Formula, Space group, Functional, Rigidity modulus [GPa], Young's modulus of elasticity [GPa], Poisson's ratio, ρ [g/cm^3], Bulk modulus B [GPa], Elastic anisotropy (universal index)
Pt₄Sr₂As₂P, "I4̄m2, No. 119", DFT-r2SCAN, 25.7, 71.9, 0.40, 10.5, 116, 8.2